Q: What does PBEsol give for Zn segregant at the N-terminated Rh(111)/WC-type TaN(0001) coincidence interface (interfacial solute density of one atom per 1.00 nm², 16:13 surface cells in coincidence at 13.9°, TaN side strained by 1.5% and 1.5%) (remark: not checked against measurements; an idealized interface, with no sites tried inside the TaN)?
A: The E_seg at the most favorable segregation site, relative to a substitutional site in bulk Rh (negative if bound) is -0.48 eV.